Calculated properties

crystal & space group & system & theory & result \\
\hline
CuCrO$_4$ & P$\bar{1}$, no. 2 & - & r2SCAN+U+rVV10 & ΔH$_f$ -1.3 eV atom⁻¹ \\
Sr7Pb2Ta2N6 & C2 & - & r2SCAN+rVV10 & mean atomic volume 23 A^3/atom \\
ordered Cs$_{0.5}$K$_{0.5}$Si & I4$_1$/acd, no. 142 & - & r2SCAN & total magnetic moment per atom 0.0 μB per atom \\
Sr$_{16}$Bi$_2$Zr$_3$Ti$_{11}$O$_{48}$ & P1, no. 1 & - & r2SCANh & ΔH$_f$ -3.3 eV atom⁻¹ \\
kesterite Cu$_2$MgSnSe$_4$ & - & (101) slab & r2SCAN & surface energy 0.4 J/m2 \\
CH$_4$S$_6$ & R3, no. 146 & P-on-S substitution & the study of a defect (r2SCAN+rVV10, against HSE06's band edges) & defect formation energy at mid-gap under the most favorable growth conditions 1.45 eV \\
Hf$_2$Ti$_2$N$_3$ & R$\bar{3}$m, no. 166 & - & r2SCAN & ρ$_{calc}$ 9.75 g cm⁻³; energy relative to competing phases 53 meV atom⁻¹; E$_{coh}$ 6.90 eV atom⁻¹; N(E$_F$) 0.34 per eV per atom \\
Gd12Al16Si3O48 & R3 & - & r2SCAN & elastic shear modulus 99 GPa; elastic modulus (E) 249 GPa \\
Pt$_2$ThO$_4$ & I4$_1$/a, no. 88 & - & r2SCAN & ΔH$_f$ -2.0 eV atom⁻¹ \\
TcPt$_3$ & Pm$\bar{3}$m, no. 221 & - & r2SCAN & elastic shear modulus 89 GPa; elastic modulus (E) 239 GPa \\
SmPaO$_4$ & Fd$\bar{3}$m, no. 227 & ion: Cu, by: interstitial, directions: 1 & r2SCAN (on a learned potential's structures, which DFT didn't relax again where its forces were small, with any size correction from that potential's own relaxations) & interstitial Cu migration barrier along the lowest-energy path 2.73 eV \\
Hf$_{16}$Ta$_4$TlC$_{16}$Sb$_8$ & R3m, no. 160 & - & r2SCAN+rVV10 & total magnetic moment per atom 0.0 μB per atom \\